## clean (110) surface of InP following HBr adsorption to a coverage of 4.1 molecules/nm², 1.47 nm² slab cell
rev-vdW-DF2//r2SCAN+rVV10 results
remark: r2SCAN+rVV10 missed its lab check on level shifts
shift of the vacuum level from the unmodified surface (against the potential deep in the slab): 1.06 eV

## 2×1 dimer-reconstructed (100) face of Si0.5Ge0.5, with one Cl bonded to each dimer atom, once it has adsorbed 19.6 × 10¹⁴ O cm⁻², 1.23 nm² slab cell
HSE06//r2SCAN+rVV10 results
remark: a rebuilt layer, which a real surface needn't reach; one random arrangement of the alloy; r2SCAN+rVV10 missed its lab check on level shifts
shift of the vacuum level from the unmodified surface (against the potential deep in the slab): -0.43 eV

## restructured hexagonal La2O3(0001) surface, hydroxylated with OH groups, onto which 3.3 HCl per nm² have been adsorbed, 1.20 nm² slab cell
RPBE//r2SCAN+rVV10 results
remark: a rebuilt layer, which a real surface needn't reach
shift of the vacuum level from the unmodified surface (against the potential deep in the slab): 2.23 eV

## F-substituted m-ZrO2(-111), initially bare, with 3.0 O per nm² removed and 2 F added for each, 1.33 nm² slab cell
r2SCAN+rVV10 results
shift of the vacuum level from the unmodified surface (against the potential deep in the slab): 0.56 eV

## initially bare anatase TiO2(101), after replacing 3.4 O per nm² by S, 1.16 nm² slab cell
HSE06//r2SCAN+rVV10 results
shift of the vacuum level from the unmodified surface (against the potential deep in the slab): 0.63 eV

## H/ML-MoS2 at 2.9 H per nm², 1.40 nm² slab cell
r2SCAN+rVV10 results
shift of the vacuum level from the unmodified surface (against the potential deep in the slab): -0.13 eV

## β-Si3N4(0001) bearing 6.0 NH2 and 6.0 NH per nm², following the adsorption of 1.3 HCl per nm², 1.50 nm² slab cell
RPBE//r2SCAN+rVV10 results
shift of the vacuum level from the unmodified surface (against the potential deep in the slab): 1.69 eV

## initially bare amorphous HfO2, after replacing 0.8 O per nm² by S, 1.20 nm² cell
HSE06//r2SCAN+rVV10 results
remark: one patch of a glass that a learned potential made
shift of the vacuum level from the unmodified surface (against the potential deep in the slab): 0.06 eV

## initially bare GaAs(110), after adsorbing 3.0 Cl per nm², 1.35 nm² cell
RPBE//r2SCAN+rVV10 results
remark: a rebuilt layer, which a real surface needn't reach; r2SCAN+rVV10 missed its lab check on level shifts
shift of the vacuum level from the unmodified surface (against the potential deep in the slab): 0.63 eV

## F adsorbed on clean Si(100)-p(2×2) with tilted dimers, 5.1 atoms/nm², 1.18 nm² slab cell
r2SCAN+rVV10 results
remark: this method missed its lab check on level shifts
shift of the vacuum level from the unmodified surface (against the potential deep in the slab): 0.90 eV

## 4H-SiC(0001) surface with one OH on every topmost Si atom, after substitution of Cl for 3.1 OH per nm², 0.98 nm² slab cell
HSE06//r2SCAN+rVV10 results
remark: on the hexagonally stacked one of this polytype's two terraces; r2SCAN+rVV10 missed its lab check on level shifts; the starting surface has a lower form
shift of the vacuum level from the unmodified surface (against the potential deep in the slab): 0.39 eV

## α-quartz SiO2(0001) with 9.7 nm⁻² geminal silanols, after F substitution of 9.7 nm⁻² OH, 1.44 nm² slab cell
rev-vdW-DF2//r2SCAN+rVV10 results
shift of the vacuum level from the unmodified surface (against the potential deep in the slab): 0.91 eV